Calculated properties

crystal & space group & system & theory & result & lab value \\
\hline
trigonal Li$_2$ZrF$_6$ & - & (0001)-plane biaxial strain: -0.5% & DFT (PBEsol) & softest optical mode frequency at q = 0 (negative if unstable) 161.0 1/cm; direction-averaged optical dielectric constant 2.372; mean long-wavelength refractive index 1.540; double refraction (n$_e$ − n$_o$) 0.012 & - \\
trigonal CdHgSSe & P3m1 & - & PBE+D3(BJ) & softest optical mode frequency at q = 0 (negative if unstable) 22.90 1/cm & - \\
NaNbCl6 & - & sheet, +3% biaxial strain in its plane & DFT (PBEsol) & softest optical mode frequency at q = 0 (negative if unstable) 19.04 1/cm & - \\
Cd7HgSe8 & Cm & - & Stillinger-Weber (force field) & softest optical mode frequency at q = 0 (negative if unstable) 64.86 1/cm & - \\
orthorhombic Cd$_2$ZnS$_2$Se & Imm2 & -2.4% biaxial strain in (010), no Poisson relaxation & DFT (PBE) & softest optical mode frequency at q = 0 (negative if unstable) 43.77 1/cm & - \\
tetragonal TiAl & P4/nmm & -1.5% [100] uniaxial strain, lateral dimensions fixed & DFT (PBEsol) & softest optical mode frequency at q = 0 (negative if unstable) 99.64 1/cm & - \\
rhombohedral MgZn$_4$O$_5$ & R3m & - & MACE-MPA-0 (machine-learned potential) & softest optical mode frequency at q = 0 (negative if unstable) 59.01 1/cm & - \\
rhombohedral LuAlO$_3$ & R$\bar{3}$c & - & DFT (PBEsol) & softest optical mode frequency at q = 0 (negative if unstable) -76.19 1/cm; direction-averaged optical dielectric constant 4.266; mean long-wavelength refractive index 2.065; double refraction (n$_e$ − n$_o$) -0.040 & LuAlO3 (Pnma): refractive index 1.94 (single crystal, at 365 nm, Ce-activated) \\